Q: What does r2SCANh give for CsPbBi (C2221)?
A: The theoretical electronic band gap is 1.55 eV.

Task: estimate the hybrid DFT (HSE06) result for AuInO2 (R-3m).
Answer: formation energy per atom -1.00 eV/atom